First-principles data

crystal & space group & method & bulk modulus B [GPa] & measured \\
\hline
ordered InTe₀.₅Se₀.₂₅S₀.₂₅ & R3m & rVV10 & 28 & - \\
Zn3AsI3 & Pm & PET-OMAD-S (machine-learned potential) & 26 & - \\
Sc₄P₃S & Pm3̄m & PET-OMAD-S (machine-learned potential) & 103 & - \\
MgCaSbCl & R3̄m & rVV10 & 41 & - \\
AlGa₂SbAs₂ & C222 & PET-MAD-S 1.6 (machine-learned potential) & 65 & - \\
w-BN & P6₃mc & PET-OMAD-S (machine-learned potential) & 365 & bulk modulus = 400 GPa (wurtzite, 300 K) \\
Br4ICl3 & Imm2 & DFT (LDA) & 16 & - \\
SnBeLi₂S₄ & I4̄ & DFT-PBEsol & 46 & - \\
IrRu₅MoW & Amm2 & DFT-PBEsol & 343 & - \\
Sn3Ge3S2Se2Te2 & Cm & MACE-MPA-0 (machine-learned potential) & 27 & - \\
Al₂InNAs₂ & I4̄m2 & DFT-PBEsol & 85 & - \\
Al₂B₂N₂SbAs & Cm & DFT-PBEsol & 133 & - \\
Mo10AlSn & C2/m & PET-MAD-S 1.6 (machine-learned potential) & 187 & - \\
In₂Se₅ & I4/m & DFT-PBEsol & 24 & - \\
NiScC₂ & Amm2 & DFT (r2SCAN) & 183 & - \\
SnInAg & I4mm & DFT-PBEsol & 64 & - \\